First-principles data

r2SCAN+U run on nickel gallium oxide in Cm finished: magnetic moment per atom = 0.00 μB per atom
r2SCAN+rVV10 run on C15H14F2O3S in P-1 finished: m*_DOS (electrons) = 13 m_e, conduction band effective density of states N_c at 300 K = 1.2e+21 per cm³, energy offset of the second conduction band from the first = 0.00 eV, m_h = 20 m_e, hole DOS effective mass = 11 m_e, valence band effective density of states N_v at 300 K = 9.6e+20 per cm³